DFT results

compound  space group  case  functional  remark  result
InGeS3  -  Te substituting for S in a sheet, 4.17% Te  DFT (PBEsol)  doubtful  electron affinity 4.6 eV
TiIr2Ga  I4/mmm  neutral Ir-on-Ga antisite, 32-atom cell, from the pure elements  DFT (r2SCAN)  -  defect formation energy 1.4 eV
Hf2WTiO8(100) surface  Cmm2  t_film = 10.0 Å  DFT (PBEsol)  -  vacuum work function 4.5 eV
Hf3Zr2S5Se5  Cm  -  HSE06+D3(BJ)  -  computed E_g (direct) 1.391 eV; direction-averaged hole mass m_h (harmonic mean) 0.304 m0
ThNiAl(10-10) surface  P-62m  t_film = 12.0 Å  rVV10  doubtful: it includes the strain energy of another functional's geometry  γ_surf 1.6 J/m2
MgZnPb6S6Se2  Imm2  -  DFT (PBEsol)  -  mean atomic volume 24 Å³/atom
Cd4SSeTe2  Amm2  -  Stillinger-Weber (force field)  -  B_0 48 GPa
Sr3Pd8Au  C2/m  neutral palladium on the strontium site (16-fold site), vs. pure elements, 36 atoms/cell  GAM  doubtful: it includes the strain energy of another functional's geometry  defect formation energy 1.3 eV
CuBiS2(11-20) surface  R-3m  t_film = 4.2 Å  DFT (r2SCAN)  -  γ_surf 0.2 J/m2
SrPdF6  R-3  -  DFT (r2SCAN)  -  a-axis lattice constant 5.280 Å; lattice parameter c 15.10 Å
La3Pd2NiSn3  P31m  Ga substituting for Sn, 1 in 9  DFT (r2SCAN)  -  density of states within about 0.4 eV of the Fermi energy 0.363 states/eV per atom
Fe6PtNi5  Cmmm  -  DFT (r2SCAN)  -  a-axis lattice constant 3.596 Å; unit cell dimension b 10.82 Å; lattice parameter c 7.186 Å
Ti2Pt3Pd3  P6_3/mmc  neutral platinum on the palladium site, vs. pure elements, 48 atoms/cell  r²SCAN+D3(BJ)  -  defect formation energy -0.3 eV
ordered Ba0.5Sr0.5Au2(100) surface  Immm  t_film = 7.1 Å  hybrid DFT (HSE06)  -  computed E_g 0.0 eV
Ti2Co3Ni  R-3m  titanium-site hafnium, 1/8 substitution  DFT (PBEsol)  doubtful: the cells may be in different spin or electronic states, so their differences needn't come from the stated change  density of states within about 0.4 eV of the Fermi energy 1.327 states/eV per atom
NaAcTe2  -  (11-20)-cut slab, approx. thickness: 9 Å, orientation: {110} (parent cubic basis)  DFT (PBEsol)  -  a-axis lattice constant 7.883 Å; unit cell dimension b 8.169 Å; mean nearest-neighbour (NN) spacing 3.151 Å; thickness between the outermost atoms 7.256 Å